DFT results

initial complex of WHF5 with BH3 on the gas-phase ligand-exchange pathway to WH2F4 + BH2F, spin multiplicity 1 by ωB97X-D3(BJ) -> W-F distance (bond that the reaction breaks) 1.82 Å, W-F Mayer bond order (bond that the reaction breaks) 1.14, B-H distance (bond that the reaction breaks) 1.28 Å, B-H Mayer bond order (bond that the reaction breaks) 0.50, W-H distance (bond that the reaction forms) 1.89 Å, W-H Mayer bond order (bond that the reaction forms) 0.43